- La-Ru-Sn compound La5RuSn3 (P6_3/mcm): r²SCAN density of states at the Fermi level with spin-orbit coupling 0.72 per eV per atom
- NbSn (P213): r²SCAN density of states at the Fermi level with spin-orbit coupling 0.41 per eV per atom
- La-Pt-Cu-Al compound La2Pt4CuAl3 (P-4m2): r²SCAN density of states at the Fermi level with spin-orbit coupling 0.62 per eV per atom, cohesive energy Ec including the spin-orbit interaction 5.34 eV per atom
- Y6Sb3As2Se (C2/m): r2SCAN+rVV10 density of states at the Fermi level with spin-orbit coupling 0.18 per eV per atom